Calculated properties

Task: estimate the LDA on r2SCAN+rVV10 geometries result for a shorted capacitor of wurtzite Al0.67Sc0.33N (0001) between Al(111) electrodes (8 cation planes thick, ordered alloy with zigzag chains of the rarer cation, fcc Al strained to fit the film, abrupt single-domain model, with 1/3 N removed and 1/3 O added for each outermost cation at its top interface) (remark: not checked against measurements; an electrode reconstructed; a band edge may be pinned at the Fermi level).
Answer: difference between the polarities in the two interfaces' mean electron barrier (polarized up minus down) -0.26 eV

Q: What does r2SCAN on HSE06 geometries give for Cu_C in cubic diamond (C) (charge -2, spin 1/2, about Cs symmetry, nucleus: C with 4 C at 1.53 to 1.55 Å, 3.97 Å from the atom with the most spin) (remark: in a test radical the isotropic part was over 25% off the all-electron value)?
A: The isotropic ¹³C hyperfine coupling a is 24.2 MHz and the axial ¹³C hyperfine coupling b (A∥ = a + 2b) is 2.81 MHz.

Q: What does HSE06 give for polar orthorhombic (Pca21) Hf0.5Zr0.5O2 with Y on 12.5% of the cation sites, Ti on 6.25% of the cation sites and compensating vacancies on 3.12% of the O sites (stress-free, one quasi-random Hf13Zr13Y4Ti2O62 cell) (remark: not checked against measurements; the polar phase is strongly distorted)?
A: The mean optical permittivity is 4.48.

Q: What does optB88-vdW//rev-vdW-DF2 give for the reaction AlCl2* → AlCl* + Cl* on Al-terminated Al3Ta(110) (remark: this method puts whole depositions too far uphill)?
A: The reaction energy (each species adsorbed separately) is 0.49 eV.